## tetragonal Al₂GeN₄Zn (I4̄2m), neutral vacant Ge site, Ge-rich
r²SCAN results
E_f (unrelaxed): 9.33 eV

## Bi3IrO7 (P-1), neutral Ir vacancy, site 1b at 0 0 0.5, Ir-rich
r²SCAN results
E_f (unrelaxed): 9.44 eV

## chalcopyrite CGSe, neutral vacant Ga site, Ga-rich
r²SCAN results
E_f (unrelaxed): 2.88 eV

## L12 Pt₃V, neutral vacant Pt site, Pt-rich
r²SCAN results
E_f (unrelaxed): 2.14 eV